WC gives La2NP (P4/nmm) a calculated bandgap of 0.00 eV.

DD-r²SCANH gives Nb1 O6 Rb2 Ta1 (Imm2) a calculated bandgap of 4.47 eV.

HSE12 gives Al1 Ni6 Ti5 (Immm) (on the lattice of Ti5Ru6Al) a calculated bandgap of 0.00 eV.

HSE06 hybrid DFT gives Cd2Hg2ZnSe3S2 (Cm) a calculated bandgap of 1.00 eV.

r²SCAN+D3(BJ) gives C$_{2}$H$_{7}$N$_{3}$O$_{2}$ (P$\bar{1}$) (+2.4% biaxial strain in the (010) plane, other dimensions held) a calculated bandgap of 4.10 eV.

HSE06 hybrid DFT gives Ge1 Se2 Sn1 (R$\bar{3}$m) (+3% uniaxial strain along [11-20]) a calculated bandgap of 0.00 eV.

vdW-DF-cx gives Mo1 Nb2 S8 Ta1 (P$\bar{6}$m2) (+4.5% uniaxial strain along [1-100], other dimensions held) a calculated bandgap of 0.00 eV.

PBEsol+D3 predicts that Sn1 Te2 Zn1 (P3m1) has a calculated bandgap of 0.00 eV.

DFT (PBEsol) gives Ca3 Cu1 N2 O1 (P4/mmm) (+3% uniaxial strain along [001], other dimensions held) a calculated bandgap of 0.00 eV.

DD-r²SCANH predicts that C$_{4}$H$_{8}$N$_{10}$O$_{8}$ (P$\bar{1}$) (-1.5% biaxial strain in the (001) plane) has a calculated bandgap of 5.29 eV.

vdW-DF2 gives N1 V2 Zr1 (P4/nmm) a calculated bandgap of 0.00 eV.

DFT (PBEsol) gives Ga2 Ni3 Sc1 (P6$_{3}$/mmc) (-2% uniaxial strain along [0001]) a calculated bandgap of 0.00 eV.

DFT (PBEsol) gives Hf1 Pt6 Y1 (Cmmm) (Cmmm order) a calculated bandgap of 0.00 eV.

HSE06 hybrid DFT predicts that Cd1 Hf1 O3 (I4/mcm) has a calculated bandgap of 2.62 eV.

DFT (PBEsol) gives Eu2Zn2GeSn (P-6m2) a calculated bandgap of 0.00 eV.

DFT (PBEsol) gives Mn3CoPtNi (P4mm) a calculated bandgap of 0.00 eV.